First-principles data

1. hexagonal close-packed Rh(0001) surface, t_film = 4.3 Å: WC mean density of states in a window of roughly ±0.2 eV centred on EF 1.887 states/eV per atom
2. Ag2Al5(11-20) surface (No. 166), t_film = 5.7 Å: DFT-PBEsol (remark: doubtful: the cells may differ in a second way, such as a distortion that only some of them made, so their differences needn't come from the stated change) mean density of states in a window of roughly ±0.2 eV centred on EF 0.406 states/eV per atom
3. 2H-Ag(0001) surface, t_film = 9.7 Å: DFT-PBE mean density of states in a window of roughly ±0.2 eV centred on EF 0.309 states/eV per atom
4. Mo, slab cut parallel to the (110) plane, thickness ≈ 9 Å, Fe substituted for the outermost Mo: revPBE mean density of states in a window of roughly ±0.2 eV centred on EF 1.035 states/eV per atom, spin polarization near the Fermi level -19.95 %, largest local spin magnetic moment μ_spin 2.650 Bohr magnetons
5. umangite (Cu3Se2), (100) slab, t_film = 12.5 Å: vdW-DF2 mean density of states in a window of roughly ±0.2 eV centred on EF 0.692 states/eV per atom
6. CuSnO2 (P4mm), sheet, 1 layer: PBE+D3(BJ) mean density of states in a window of roughly ±0.2 eV centred on EF 0.239 states/eV per atom
7. corundum-type O3Ti2(10-11) surface (No. 167), t_film = 8.3 Å: DFT-PBE mean density of states in a window of roughly ±0.2 eV centred on EF 0.484 states/eV per atom
8. Ti2CSi (Pmc21), (010) surface, 14.1 Å film: DFT-r2SCAN mean density of states in a window of roughly ±0.2 eV centred on EF 0.469 states/eV per atom
9. 2H-NbS2 (No. 194), 2D sheet, 2-layer-thick film: PBE+D2 mean density of states in a window of roughly ±0.2 eV centred on EF 0.852 states/eV per atom
10. zinc-blende NNb(110) surface (No. 216), t_film = 8.4 Å: DFT-r2SCAN mean density of states in a window of roughly ±0.2 eV centred on EF 0.589 states/eV per atom
11. AsW(110) surface (No. 109), t_film = 7.1 Å: DFT (LDA) mean density of states in a window of roughly ±0.2 eV centred on EF 0.606 states/eV per atom
12. Ca2N (R-3m), (11-20) surface, 3.6 Å film: DFT-r2SCAN mean density of states in a window of roughly ±0.2 eV centred on EF 0.382 states/eV per atom
13. Co6Cu(11-20) surface (No. 166), t_film = 6.1 Å: DFT-PBEsol mean density of states in a window of roughly ±0.2 eV centred on EF 1.081 states/eV per atom, spin polarization near the Fermi level -68.83 %, largest local spin magnetic moment μ_spin 1.853 Bohr magnetons
14. PdPtTe2 (R3m), (11-20) surface, 6.0 Å film: PW91 mean density of states in a window of roughly ±0.2 eV centred on EF 0.657 states/eV per atom
15. Fe2MnNi3(001) surface (No. 10), t_film = 6.1 Å: WC mean density of states in a window of roughly ±0.2 eV centred on EF 1.190 states/eV per atom, spin polarization near the Fermi level -31.97 %, largest local spin magnetic moment μ_spin 2.807 Bohr magnetons
16. MoSi6W2(001) surface (No. 71), t_film = 9.7 Å: DFT-PBE mean density of states in a window of roughly ±0.2 eV centred on EF 0.512 states/eV per atom
17. CuO3Sn2 (No. 129), 2D sheet, 2-layer-thick film: DFT (LDA) mean density of states in a window of roughly ±0.2 eV centred on EF 0.215 states/eV per atom
18. CoFeNi(001) surface (No. 10), t_film = 18.2 Å: DFT-PBE mean density of states in a window of roughly ±0.2 eV centred on EF 0.897 states/eV per atom, spin polarization near the Fermi level -66.21 %, largest local spin magnetic moment μ_spin 2.867 Bohr magnetons
19. NaCl-type NdO(001) surface, t_film = 5.0 Å: DFT-PBE mean density of states in a window of roughly ±0.2 eV centred on EF 1.566 states/eV per atom, spin polarization near the Fermi level 84.31 %, largest local spin magnetic moment μ_spin 3.319 Bohr magnetons
20. Ge2HfSi2Ti(110) surface (No. 22), t_film = 6.5 Å: DFT-PBE mean density of states in a window of roughly ±0.2 eV centred on EF 0.484 states/eV per atom
21. CoMnNi2(110) surface (No. 47), t_film = 8.3 Å: PW91 mean density of states in a window of roughly ±0.2 eV centred on EF 1.048 states/eV per atom, spin polarization near the Fermi level -58.17 %, largest local spin magnetic moment μ_spin 3.902 Bohr magnetons
22. MnP-type AsMo: DFT-PBE mean density of states in a window of roughly ±0.2 eV centred on EF 0.618 states/eV per atom
23. CK2Sn2Te (No. 156): optB86b-vdW mean density of states in a window of roughly ±0.2 eV centred on EF 0.773 states/eV per atom
24. MgLu2Ga (Fm-3m), (110) surface, 10.0 Å film: DFT-PBEsol mean density of states in a window of roughly ±0.2 eV centred on EF 0.627 states/eV per atom